Within PBEsol, orthorhombic Ga₂AlP₂As in Imm2, orthorhombic is found to have a length of lattice vector a of 3.903 Å, a b lattice parameter of 3.904 Å, a lattice parameter c of 16.56 Å, a density ρ of 3.993 g/cm3, an average distance from each atom to its closest neighbor of 2.380 Å and a shortest nearest-neighbor distance of 2.367 Å.

Within r2SCAN, Zn substituting for In (site 2 of 3) in In3GaP3As in Cm (1 in 12) is found to have a length of lattice vector a of 15.22 Å, a b lattice parameter of 4.096 Å, a lattice parameter c of 7.101 Å, a mean distance between the dopant and its 4 nearest neighbours of 2.407 Å and a relative change in mean atomic volume of -1.669 %.

Within r2SCAN, a Se dopant on a Cl site in cubic Na₆O₂BrCl in Fm3̄m, cubic (1 of 4 replaced) is found to have a length of lattice vector a of 9.007 Å, a mean distance between the dopant and its 12 nearest neighbours of 3.118 Å and a relative change in mean atomic volume of 0.532 %.

Within LDA, an Ag dopant on a Zn site (site 2 of 2) in rhombohedral ordered Mg₀.₅Zn₀.₅O in R3m, rhombohedral (1 of 8 replaced) is found to have a length of lattice vector a of 3.209 Å, a lattice parameter c of 31.43 Å, a mean distance between the dopant and its 4 nearest neighbours of 2.148 Å and a relative change in mean atomic volume of 1.736 %.

Within PBEsol, B substituting for Si in Sn2GeSi in P-4m2 (1 in 8) is found to have a length of lattice vector a of 4.238 Å, a lattice parameter c of 6.005 Å, a mean distance between the dopant and its 4 nearest neighbours of 2.303 Å and a relative change in mean atomic volume of -2.789 %.

Within r2SCAN, rhombohedral Ag₃SBr in R3, rhombohedral is found to have a length of lattice vector a of 6.764 Å and a lattice parameter c of 8.467 Å.

In substituting for V in WVS4 in P-6m2 (1 in 4) was studied in PBE+D3(BJ), where its length of lattice vector a equals 3.192 Å, its lattice parameter c equals 11.96 Å, its mean distance between the dopant and its 6 nearest neighbours equals 2.546 Å and its relative change in mean atomic volume equals 3.880 %.

A Mn dopant on a Cu site in trigonal CuAl₂ in P3̄m1, trigonal (1 of 9 replaced) was studied in PBEsol, where its length of lattice vector a equals 2.826 Å, its lattice parameter c equals 6.208 Å, its mean distance between the dopant and its 12 nearest neighbours equals 2.692 Å and its relative change in mean atomic volume equals -0.429 %.

Within PBEsol, a P dopant on an As site in rhombohedral BiRu₂AsO₆ in R3, rhombohedral (1 of 4 replaced) is found to have a length of lattice vector a of 5.621 Å, a lattice parameter c of 12.75 Å, a mean distance between the dopant and its 3 nearest neighbours of 1.741 Å and a relative change in mean atomic volume of 0.713 %.

A Sr dopant on a Ca site in orthorhombic BaCaTi₂O₆ in Pmm2, orthorhombic (1 of 4 replaced) was studied in PBE, where its length of lattice vector a equals 3.903 Å, its b lattice parameter equals 7.815 Å, its lattice parameter c equals 4.275 Å, its mean distance between the dopant and its 4 nearest neighbours equals 2.622 Å and its relative change in mean atomic volume equals -0.768 %.

Within PBE, a Br dopant on a S site in rhombohedral Al₂CS in R3m, rhombohedral (1 of 7 replaced) is found to have a length of lattice vector a of 3.459 Å, a lattice parameter c of 18.51 Å, a mean distance between the dopant and its 4 nearest neighbours of 2.623 Å and a relative change in mean atomic volume of 1.497 %.

Within PBEsol, a Zn dopant on an Al site in trigonal In₃Al₃SbP₂As₃ in P31m, trigonal (1 of 9 replaced) is found to have a length of lattice vector a of 7.159 Å, a lattice parameter c of 6.848 Å, a mean distance between the dopant and its 4 nearest neighbours of 2.468 Å and a relative change in mean atomic volume of -0.457 %.